Relaxed structures from a DFT study of ClF3 adsorbed on bare Ni(111)

They can include metastable forms and reference structures, such as a clean host or a free molecule. Learned potentials proposed many of the starting structures, and made any amorphous part.

A slab (ClF3Ni64, net moment 50.3 μB), relaxed in r2SCAN+rVV10 with the first 32 atoms held:
68
Lattice="9.8011 0 0 -4.9006 8.488 0 0 0 27" pbc="T T F"
Ni 0 1.415 5
Ni 2.45 1.415 5
Ni 4.901 1.415 5
Ni 7.351 1.415 5
Ni -1.225 3.537 5
Ni 1.225 3.537 5
Ni 3.675 3.537 5
Ni 6.126 3.537 5
Ni -2.45 5.659 5
Ni 0 5.659 5
Ni 2.45 5.659 5
Ni 4.901 5.659 5
Ni -3.675 7.781 5
Ni -1.225 7.781 5
Ni 1.225 7.781 5
Ni 3.675 7.781 5
Ni 1.225 0.707 7.001
Ni 3.675 0.707 7.001
Ni 6.126 0.707 7.001
Ni 8.576 0.707 7.001
Ni 0 2.829 7.001
Ni 2.45 2.829 7.001
Ni 4.901 2.829 7.001
Ni 7.351 2.829 7.001
Ni -1.225 4.951 7.001
Ni 1.225 4.951 7.001
Ni 3.675 4.951 7.001
Ni 6.126 4.951 7.001
Ni -2.45 7.073 7.001
Ni 0 7.073 7.001
Ni 2.45 7.073 7.001
Ni 4.901 7.073 7.001
Ni 0.009 0.017 8.996
Ni 1.236 2.13 8.993
Ni 3.705 2.118 9.027
Ni 6.137 2.108 8.977
Ni 8.58 2.105 9
Ni -2.42 4.224 9.005
Ni 0.028 4.237 9.026
Ni 2.44 4.228 9.009
Ni 4.904 4.232 8.981
Ni -3.671 6.356 8.973
Ni -1.201 6.358 8.97
Ni 1.238 6.383 9.04
Ni 3.672 6.363 8.969
Ni -2.42 8.479 9.009
Ni 0.019 8.48 9.013
Ni 2.435 8.471 9.02
Ni 2.486 1.367 10.946
Ni 6.14 3.577 10.944
Ni -2.485 5.643 10.945
Ni 4.942 5.671 10.942
Ni 3.748 7.753 10.937
Ni 0.022 1.349 10.991
Ni 4.892 1.448 11.022
Ni 7.378 1.426 10.983
Ni -1.264 3.544 10.986
Ni 3.728 3.517 11.013
Ni -0.028 5.629 10.968
Ni 2.517 5.669 10.99
Ni -3.657 7.758 10.961
Ni -1.269 7.77 11.013
Ni 1.28 3.55 11.115
Ni 1.293 7.748 11.156
F 6.173 0.839 12.431
F -0.098 2.755 12.397
F -0.091 6.962 12.42
Cl 2.641 4.359 12.838

A slab (ClF3Ni64, net moment 50.4 μB), relaxed in r2SCAN+rVV10 with the first 32 atoms held:
68
Lattice="9.8011 0 0 -4.9006 8.488 0 0 0 27" pbc="T T F"
Ni 0 1.415 5
Ni 2.45 1.415 5
Ni 4.901 1.415 5
Ni 7.351 1.415 5
Ni -1.225 3.537 5
Ni 1.225 3.537 5
Ni 3.675 3.537 5
Ni 6.126 3.537 5
Ni -2.45 5.659 5
Ni 0 5.659 5
Ni 2.45 5.659 5
Ni 4.901 5.659 5
Ni -3.675 7.781 5
Ni -1.225 7.781 5
Ni 1.225 7.781 5
Ni 3.675 7.781 5
Ni 1.225 0.707 7.001
Ni 3.675 0.707 7.001
Ni 6.126 0.707 7.001
Ni 8.576 0.707 7.001
Ni 0 2.829 7.001
Ni 2.45 2.829 7.001
Ni 4.901 2.829 7.001
Ni 7.351 2.829 7.001
Ni -1.225 4.951 7.001
Ni 1.225 4.951 7.001
Ni 3.675 4.951 7.001
Ni 6.126 4.951 7.001
Ni -2.45 7.073 7.001
Ni 0 7.073 7.001
Ni 2.45 7.073 7.001
Ni 4.901 7.073 7.001
Ni 7.364 0.003 9.01
Ni -1.216 2.117 8.982
Ni 1.239 2.138 8.997
Ni 3.684 2.134 8.991
Ni 6.141 2.123 8.988
Ni -2.443 4.232 8.988
Ni 0.004 4.232 9.011
Ni 4.922 4.232 9.005
Ni 2.463 4.266 9.034
Ni -1.195 6.348 8.997
Ni 1.265 6.343 9.029
Ni 3.663 6.345 9.035
Ni 6.12 6.353 8.992
Ni -2.439 8.482 8.967
Ni 0.03 8.471 8.996
Ni 4.894 8.468 8.996
Ni 0.063 1.38 10.942
Ni 4.87 1.372 10.942
Ni -2.427 5.708 10.942
Ni 2.467 1.38 10.955
Ni 7.368 1.41 10.998
Ni -1.212 3.525 10.999
Ni 1.218 3.456 10.998
Ni 3.717 3.455 10.994
Ni 6.133 3.534 11.012
Ni -0.057 5.665 10.994
Ni 4.993 5.664 10.995
Ni -3.636 7.785 10.954
Ni -1.23 7.784 10.959
Ni 1.191 7.828 10.991
Ni 3.743 7.829 10.999
Ni 2.491 5.637 11.27
F 7.368 2.819 12.428
F 1.024 4.841 12.43
F 2.446 7.31 12.429
Cl 4.106 4.703 12.836

A slab (ClF3Ni64, net moment 50.5 μB), relaxed in r2SCAN+rVV10 with the first 32 atoms held:
68
Lattice="9.8011 0 0 -4.9006 8.488 0 0 0 27" pbc="T T F"
Ni 0 1.415 5
Ni 2.45 1.415 5
Ni 4.901 1.415 5
Ni 7.351 1.415 5
Ni -1.225 3.537 5
Ni 1.225 3.537 5
Ni 3.675 3.537 5
Ni 6.126 3.537 5
Ni -2.45 5.659 5
Ni 0 5.659 5
Ni 2.45 5.659 5
Ni 4.901 5.659 5
Ni -3.675 7.781 5
Ni -1.225 7.781 5
Ni 1.225 7.781 5
Ni 3.675 7.781 5
Ni 1.225 0.707 7.001
Ni 3.675 0.707 7.001
Ni 6.126 0.707 7.001
Ni 8.576 0.707 7.001
Ni 0 2.829 7.001
Ni 2.45 2.829 7.001
Ni 4.901 2.829 7.001
Ni 7.351 2.829 7.001
Ni -1.225 4.951 7.001
Ni 1.225 4.951 7.001
Ni 3.675 4.951 7.001
Ni 6.126 4.951 7.001
Ni -2.45 7.073 7.001
Ni 0 7.073 7.001
Ni 2.45 7.073 7.001
Ni 4.901 7.073 7.001
Ni -1.204 2.129 8.982
Ni 1.247 2.116 8.982
Ni 3.684 2.109 8.994
Ni 6.129 2.128 8.996
Ni 0.008 4.249 9.003
Ni 2.48 4.23 9.012
Ni 4.924 4.223 9.011
Ni 7.342 4.228 8.998
Ni -3.651 6.367 9.004
Ni -1.208 6.373 9.01
Ni 1.236 6.358 8.965
Ni 3.692 6.355 8.972
Ni -4.879 8.474 8.987
Ni -2.409 8.466 9.009
Ni 0.006 8.482 9.034
Ni 2.447 8.479 8.996
Ni -0.007 1.416 10.942
Ni 7.408 1.375 10.938
Ni 4.889 5.696 10.948
Ni 2.413 1.418 10.978
Ni 4.934 1.397 10.972
Ni -1.182 3.514 10.999
Ni 1.238 3.524 10.964
Ni 3.645 3.547 11.011
Ni -2.462 5.648 10.97
Ni 0.06 5.617 10.964
Ni 2.499 5.642 10.952
Ni -3.699 7.774 11.007
Ni 1.303 7.777 10.998
Ni 3.695 7.776 10.963
Ni 6.17 3.543 11.125
Ni -1.228 7.787 11.154
F 4.832 2.757 12.426
F 2.365 0.093 12.483
F -2.333 4.302 12.479
Cl 0.19 6.94 12.803

A slab (ClF3Ni64, net moment 50.6 μB), relaxed in r2SCAN+rVV10 with the first 32 atoms held:
68
Lattice="9.8011 0 0 -4.9006 8.488 0 0 0 27" pbc="T T F"
Ni 0 1.415 5
Ni 2.45 1.415 5
Ni 4.901 1.415 5
Ni 7.351 1.415 5
Ni -1.225 3.537 5
Ni 1.225 3.537 5
Ni 3.675 3.537 5
Ni 6.126 3.537 5
Ni -2.45 5.659 5
Ni 0 5.659 5
Ni 2.45 5.659 5
Ni 4.901 5.659 5
Ni -3.675 7.781 5
Ni -1.225 7.781 5
Ni 1.225 7.781 5
Ni 3.675 7.781 5
Ni 1.225 0.707 7.001
Ni 3.675 0.707 7.001
Ni 6.126 0.707 7.001
Ni 8.576 0.707 7.001
Ni 0 2.829 7.001
Ni 2.45 2.829 7.001
Ni 4.901 2.829 7.001
Ni 7.351 2.829 7.001
Ni -1.225 4.951 7.001
Ni 1.225 4.951 7.001
Ni 3.675 4.951 7.001
Ni 6.126 4.951 7.001
Ni -2.45 7.073 7.001
Ni 0 7.073 7.001
Ni 2.45 7.073 7.001
Ni 4.901 7.073 7.001
Ni -1.21 2.122 8.981
Ni 1.251 2.122 8.982
Ni 3.679 2.134 9.027
Ni 6.126 2.115 8.972
Ni -2.433 4.237 8.985
Ni 2.457 4.235 9
Ni 4.902 4.244 8.986
Ni 0.012 4.269 9.004
Ni 1.24 6.344 9.034
Ni 3.679 6.347 8.979
Ni -1.189 6.378 9.036
Ni 6.122 6.354 9.022
Ni -4.881 8.475 8.969
Ni -2.417 8.468 9.004
Ni 0.001 8.473 8.995
Ni 2.451 8.471 8.993
Ni -0.012 1.388 10.909
Ni 4.94 1.443 10.941
Ni -2.472 5.616 10.938
Ni 3.693 7.814 10.942
Ni 2.461 1.428 11.006
Ni 7.369 1.41 10.962
Ni -1.24 3.504 10.992
Ni 1.222 3.48 10.982
Ni 3.696 3.496 11.028
Ni 6.165 3.504 10.956
Ni 2.475 5.666 10.989
Ni 4.941 5.666 11.018
Ni -3.693 7.756 10.998
Ni 1.297 7.816 10.986
Ni 0.017 5.605 11.141
Ni -1.247 7.79 11.134
F 3.675 4.948 12.422
F 2.309 0.083 12.478
F 0.036 4.058 12.48
Cl 0.214 7.189 12.85

A slab (ClF3Ni64, net moment 50.2 μB), relaxed in r2SCAN+rVV10 with the first 32 atoms held:
68
Lattice="9.8011 0 0 -4.9006 8.488 0 0 0 27" pbc="T T F"
Ni 0 1.415 5
Ni 2.45 1.415 5
Ni 4.901 1.415 5
Ni 7.351 1.415 5
Ni -1.225 3.537 5
Ni 1.225 3.537 5
Ni 3.675 3.537 5
Ni 6.126 3.537 5
Ni -2.45 5.659 5
Ni 0 5.659 5
Ni 2.45 5.659 5
Ni 4.901 5.659 5
Ni -3.675 7.781 5
Ni -1.225 7.781 5
Ni 1.225 7.781 5
Ni 3.675 7.781 5
Ni 1.225 0.707 7.001
Ni 3.675 0.707 7.001
Ni 6.126 0.707 7.001
Ni 8.576 0.707 7.001
Ni 0 2.829 7.001
Ni 2.45 2.829 7.001
Ni 4.901 2.829 7.001
Ni 7.351 2.829 7.001
Ni -1.225 4.951 7.001
Ni 1.225 4.951 7.001
Ni 3.675 4.951 7.001
Ni 6.126 4.951 7.001
Ni -2.45 7.073 7.001
Ni 0 7.073 7.001
Ni 2.45 7.073 7.001
Ni 4.901 7.073 7.001
Ni 0.001 0.01 8.995
Ni 1.229 2.137 8.999
Ni 3.708 2.118 9.03
Ni 6.143 2.116 8.985
Ni -2.415 4.228 9.02
Ni 0.017 4.233 9.023
Ni 2.44 4.228 9.011
Ni 4.905 4.23 8.974
Ni -1.207 6.35 8.973
Ni 6.139 6.339 9.009
Ni 1.233 6.369 9.043
Ni 3.672 6.355 8.967
Ni -2.44 8.485 8.966
Ni 0.023 8.485 8.986
Ni 2.455 8.485 8.979
Ni -1.227 2.133 9.053
Ni 2.488 1.359 10.941
Ni 6.104 3.55 10.94
Ni 4.929 5.667 10.94
Ni -1.252 7.797 10.93
Ni 3.723 7.751 10.932
Ni 0.027 1.318 10.982
Ni 4.883 1.423 11.021
Ni 7.358 1.398 11.014
Ni 3.718 3.508 11.013
Ni -2.485 5.696 10.994
Ni 0.019 5.715 11.003
Ni 2.464 5.691 11.005
Ni 1.236 7.746 11.024
Ni -3.66 7.768 10.955
Ni -1.271 3.511 11.123
Ni 1.305 3.526 11.109
F 6.135 0.691 12.425
F 0.021 2.662 12.411
F -1.234 5.084 12.417
Cl 2.687 4.395 12.836

A slab (ClF3Ni64, net moment 41.1 μB), relaxed in rev-vdW-DF2 with the first 32 atoms held:
68
Lattice="9.8913 0 0 -4.9457 8.5661 0 0 0 27.2484" pbc="T T F"
Ni 0 1.428 5.046
Ni 2.472 1.428 5.046
Ni 4.946 1.428 5.046
Ni 7.419 1.428 5.046
Ni -1.236 3.57 5.046
Ni 1.236 3.57 5.046
Ni 3.709 3.57 5.046
Ni 6.182 3.57 5.046
Ni -2.473 5.711 5.046
Ni 0 5.711 5.046
Ni 2.473 5.711 5.046
Ni 4.946 5.711 5.046
Ni -3.709 7.853 5.046
Ni -1.236 7.853 5.046
Ni 1.236 7.853 5.046
Ni 3.709 7.853 5.046
Ni 1.236 0.714 7.065
Ni 3.709 0.714 7.065
Ni 6.182 0.714 7.065
Ni 8.655 0.714 7.065
Ni 0 2.855 7.065
Ni 2.472 2.855 7.065
Ni 4.946 2.855 7.065
Ni 7.419 2.855 7.065
Ni -1.236 4.997 7.065
Ni 1.236 4.997 7.065
Ni 3.709 4.997 7.065
Ni 6.182 4.997 7.065
Ni -2.473 7.138 7.065
Ni 0 7.138 7.065
Ni 2.473 7.138 7.065
Ni 4.946 7.138 7.065
Ni -3.706 6.425 9.049
Ni 2.495 0.012 9.116
Ni 7.41 0.002 9.121
Ni -1.234 2.144 9.065
Ni 1.242 2.145 9.064
Ni 3.708 2.144 9.063
Ni 6.191 2.142 9.067
Ni -2.466 4.276 9.07
Ni 0.007 4.281 9.143
Ni 2.477 4.298 9.095
Ni 4.95 4.26 9.114
Ni -1.229 6.422 9.063
Ni 1.237 6.422 9.078
Ni 3.711 6.423 9.061
Ni 0.018 8.551 9.09
Ni 4.934 8.555 9.081
Ni 0.012 1.406 11.024
Ni 4.945 1.435 11.013
Ni -2.503 5.721 11.02
Ni 4.984 5.713 11.039
Ni 2.471 1.392 11.105
Ni 7.431 1.419 11.094
Ni -1.21 3.576 11.119
Ni 1.218 3.577 11.105
Ni 3.747 3.582 11.101
Ni 6.161 3.592 11.124
Ni -0.021 5.679 11.103
Ni 2.504 5.696 11.072
Ni -3.707 7.845 11.055
Ni -1.285 7.863 11.11
Ni 1.235 7.895 11.13
Ni 3.78 7.861 11.11
F 2.474 2.857 12.528
F -0.174 7.053 12.543
F 2.641 7.054 12.532
Cl 7.426 2.844 12.863

A slab (ClF3Ni64, net moment 41.6 μB), relaxed in vdW-DF2 with the first 32 atoms held:
68
Lattice="10.2343 0 0 -5.1172 8.8632 0 0 0 28.1934" pbc="T T F"
Ni 0 1.478 5.221
Ni 2.558 1.478 5.221
Ni 5.118 1.478 5.221
Ni 7.676 1.478 5.221
Ni -1.279 3.693 5.221
Ni 1.279 3.693 5.221
Ni 3.837 3.693 5.221
Ni 6.397 3.693 5.221
Ni -2.558 5.909 5.221
Ni 0 5.909 5.221
Ni 2.558 5.909 5.221
Ni 5.118 5.909 5.221
Ni -3.837 8.125 5.221
Ni -1.279 8.125 5.221
Ni 1.279 8.125 5.221
Ni 3.837 8.125 5.221
Ni 1.279 0.738 7.31
Ni 3.837 0.738 7.31
Ni 6.397 0.738 7.31
Ni 8.955 0.738 7.31
Ni 0 2.954 7.31
Ni 2.558 2.954 7.31
Ni 5.118 2.954 7.31
Ni 7.676 2.954 7.31
Ni -1.279 5.17 7.31
Ni 1.279 5.17 7.31
Ni 3.837 5.17 7.31
Ni 6.397 5.17 7.31
Ni -2.558 7.386 7.31
Ni 0 7.386 7.31
Ni 2.558 7.386 7.31
Ni 5.118 7.386 7.31
Ni 2.583 0.019 9.432
Ni -1.281 2.22 9.376
Ni 1.284 2.224 9.373
Ni 3.832 2.221 9.375
Ni 6.404 2.216 9.379
Ni -2.553 4.424 9.381
Ni 5.12 4.404 9.442
Ni 2.559 4.45 9.415
Ni -1.27 6.647 9.374
Ni 1.277 6.647 9.398
Ni 3.834 6.648 9.373
Ni -3.837 6.65 9.354
Ni 0.022 8.843 9.415
Ni 5.097 8.852 9.392
Ni 7.657 0 9.461
Ni 0.002 4.43 9.473
Ni 0.011 1.456 11.391
Ni 5.11 1.496 11.384
Ni -2.599 5.924 11.387
Ni 5.163 5.914 11.419
Ni -3.838 8.119 11.433
Ni 2.551 1.424 11.497
Ni 7.688 1.474 11.482
Ni -1.251 3.706 11.516
Ni 1.236 3.712 11.501
Ni 3.895 3.722 11.494
Ni 6.364 3.726 11.519
Ni -0.032 5.854 11.499
Ni 2.591 5.876 11.454
Ni -1.366 8.151 11.498
Ni 3.944 8.151 11.5
Ni 1.269 8.206 11.569
F 2.554 2.952 12.915
F -0.156 7.325 12.92
F 2.713 7.323 12.906
Cl 7.683 2.951 13.353
